Computed values

At the SevenNet-0 (machine-learned potential) level, Al4PN2Sb (P3m1, no. 156) shows an elastic modulus C44 of 15.92 GPa, a Hill-averaged Poisson ratio of 0.367, a longitudinal sound velocity v_l (polycrystalline) of 5.274 km/s, a S-wave velocity of the polycrystalline material of 2.416 km/s and a Debye temperature (elastic) of 322.5 K. At the DFT (PBEsol) level, Zr3Sn3N8 (R3) shows a calculated E_gap of 1.0 eV. At the DFT (PBEsol) level, CdSn3O4 (P3m1, no. 156) shows a calculated E_gap of 0.4 eV. According to EAM (force field), Co2Al (P-3m1, no. 164) has an atomic volume of 12 Å3/atom. At the DFT (r2SCAN) level, VMoH (Cm) shows a calculated E_gap of 0.0 eV. According to PBE+D3(BJ), CdZnH2F2 (Cmmm, no. 65) (remark: doubtful) has an orientationally averaged effective hole mass (harmonic average) of 0.640 m0. At the HSE06@PBE level, GaNO4 (P3121) shows a calculated smallest valence-to-conduction band gap at the same k-point of 6.535 eV. According to DFT (PBEsol), W4FeNiB4 (C2/m, no. 12) has a formation energy per atom of -0.5 eV atom⁻¹.